## orthorhombic Nb₂TiBa₃O₁₀ in No. 63
r2SCAN meta-GGA results
remark: without LO-TO splitting
top zone-centre optical mode: 825 cm^-1

## trigonal Be₆Li₆K₈GeF₃₀ in No. 143
r2SCAN+rVV10 results
remark: without LO-TO splitting
top zone-centre optical mode: 909 cm^-1